Simulation summary

Calculations on a recoiling Mg atom in MgO [Fm-3m] (bonded to 6 O, 184-atom cell at 0 K, kicked about 3° off [111], 52° from pointing at a bonded neighbour, on a line that passes 0.2 Å from the O atom 3.6 Å ahead) with r2SCAN molecular dynamics yield a peak kinetic energy of the most energetic secondary recoil for a primary recoil of 35.7 eV of 14.4 eV, a peak kinetic energy of the most energetic secondary recoil for a primary recoil of 42.8 eV of 20.0 eV, a peak kinetic energy of the most energetic secondary recoil for a primary recoil of 51.4 eV of 27.0 eV, a peak kinetic energy of the most energetic secondary recoil for a primary recoil of 61.6 eV of 35.5 eV, a peak kinetic energy of the most energetic secondary recoil for a primary recoil of 67.5 eV of 40.5 eV and a peak kinetic energy of the most energetic secondary recoil for a primary recoil of 74 eV of 46.0 eV.
With r2SCAN molecular dynamics, we obtain for a recoiling Al atom in Al2O3 (corundum structure, bonded to 6 O, 190-atom cell at 0 K, kicked about 3° off [11-20], 29° from pointing at a bonded neighbour, on a line that passes 0.2 Å from the Al atom 4.8 Å ahead) a peak kinetic energy of the most energetic secondary recoil for a primary recoil of 11.9 eV of 2.9 eV, a peak kinetic energy of the most energetic secondary recoil for a primary recoil of 17.2 eV of 4.3 eV, a peak kinetic energy of the most energetic secondary recoil for a primary recoil of 20.6 eV of 5.2 eV, a peak kinetic energy of the most energetic secondary recoil for a primary recoil of 24.8 eV of 6.1 eV, a peak kinetic energy of the most energetic secondary recoil for a primary recoil of 29.7 eV of 7.3 eV and a peak kinetic energy of the most energetic secondary recoil for a primary recoil of 35.7 eV of 8.6 eV.
With r2SCAN molecular dynamics, we obtain for a primary C recoil in C [Fd-3m, no. 227] (bonded to 4 C, 184-atom cell at 0 K, kicked about 3° off [-1-1-1], 69° from pointing at a bonded neighbour, on a line that passes 0.2 Å from the C atom 4.6 Å ahead) a peak kinetic energy of the most energetic secondary recoil for a primary recoil of 32.6 eV of 1.0 eV and a peak kinetic energy of the most energetic secondary recoil for a primary recoil of 35.7 eV of 3.0 eV.